Calculated properties

In7As2Sb5 in #1 was studied in r2SCAN, where its theoretical energy gap between occupied and unoccupied states equals 0.000 eV.
Sc3Te2Se2 in #12 was studied in r2SCAN, where its cell length a equals 13.08 Å, its b-axis length equals 3.927 Å, its c equals 7.020 Å, its density equals 5.109 g cm⁻³, its average nearest-neighbour interatomic distance equals 2.785 Å and its lattice angle β of the conventional cell equals 98.93 degrees.
Within HSE06, a tungsten-on-bismuth substitution (W_{Bi}) in PtBiSe in #198 (1 out of 8) is found to have an energy of substitution of 3.1 eV.
Within PET-OMat-S (machine-learned potential), Ti4AuZn in P4/mmm is found to have a modulus of rigidity (Hill average) of 53.24 GPa, a Hill-averaged Young's modulus of 138.2 GPa, a C11 of 178.1 GPa, a C12 of 62.49 GPa, a C13 of 99.24 GPa and a C33 of 150.8 GPa.
NaGdS2 in #166 was studied in HSE12, where its maximum atom-resolved spin moment equals 6.874 μB.
A (10-11)-oriented surface of RaCa2Sb2 in #164 (11.9 Å thick film) was studied in HSE06, where its theoretical min. direct gap equals 2.022 eV.
TlCuF3 in #140 was studied in PBEsol (remark: without LO-TO splitting), where its maximum zone-center phonon frequency (no LO-TO splitting) equals 459 cm⁻¹.
WSi4C5 in #160 was studied in r2SCAN, where its D(E) averaged from about 0.4 eV below to about 0.4 eV above E_F equals 0.193 states/eV per atom.
Within PBEsol, a (110)-oriented surface of Fe4Co3Pd in #141 (4.1 Å thick film) is found to have a D(E) averaged from about 0.2 eV below to about 0.2 eV above E_F of 0.771 states/eV per atom, an electron spin polarization in an energy window around E_F of -58.17 % and a maximum atom-resolved spin moment of 2.966 μB.
Within SOGGA, the (100) surface of Zr4CoPt in I422 (13.0 Å film) (remark: doubtful: it includes the strain energy of another functional's geometry) is found to have an E_surf of 2.1 J m⁻².
Within r2SCAN, a (110)-oriented surface of Mn3P in #82 (12.4 Å thick film) (remark: doubtful) is found to have an E_surf of 1.4 J m⁻².
Within r²SCAN+rVV10, CoRhTe2Br2 in #6 is found to have a density of 6.547 g cm⁻³, an average nearest-neighbour interatomic distance of 2.526 Å, an average distance between Co and its 6 nearest neighbours of 2.523 Å and an average distance between Rh and its 6 nearest neighbours of 2.600 Å.